Calculated properties

DFT (PBEsol) gives BaCu2O2 (space group I41/amd) (+2.25% shear strain between [001] and [100]) (remark: without LO-TO splitting) a top optical phonon of 611 cm⁻¹. r2SCAN meta-GGA predicts that Ge2La2NbTi (space group P-4m2) ((001) biaxial strain, ε = -1%) has a density of states within about 0.2 eV of the Fermi level of 0.800 states/eV per atom, an energy relative to the unstrained cell of 2.286 meV/atom and a mean in-plane stress, positive in tension of -1.568 GPa.